Computed values

[HSE06 hybrid DFT] orthorhombic strontium pyroniobate (Sr2Nb2O7) (space group Cmcm): ε∞ = 4.20, optical index n = 2.05, birefringence = 0.098, normal-incidence reflectance below the band gap = 0.118, αe = 19.0 Å³ per formula unit; vs experiment: Sr2Nb2O7 (Cmc21): refractive index 2.06 (at 589 nm, least principal value)
[r2SCAN and r2SCAN+rVV10] orthorhombic BaLa2S4 (space group Pnma): ε∞ = 5.66, ionic part of the relative permittivity = 10.1, optical index n = 2.38, birefringence = 0.015, normal-incidence reflectance below the band gap = 0.167, αe = 28.2 Å³ per formula unit
[r2SCAN meta-GGA] LaVO4 (space group I41/a): ε∞ = 4.49, ionic part of the relative permittivity = 13.2, optical index n = 2.12, birefringence = 0.064, normal-incidence reflectance below the band gap = 0.129, αe = 10.4 Å³ per formula unit
[r2SCAN+U and HSE06] monoclinic SrCoTeO5 (space group C2/c): ε∞ = 3.58, ionic part of the relative permittivity = 7.79, optical index n = 1.89, birefringence = 0.060, normal-incidence reflectance below the band gap = 0.095, αe = 12.0 Å³ per formula unit